First-principles data

crystal, space group, system, functional, "CO adsorption energy from a machine learning potential (structure relaxed with that potential, not DFT) [eV]"
monoclinic AgCl4CuZn, No. 7, (0 1 0) surface plane, "learned potential, on a structure that it relaxed and DFT didn't", -0.70
AgCuZnBr4, Pc, (010) surface, "learned potential, on a structure that it relaxed and DFT didn't", -0.64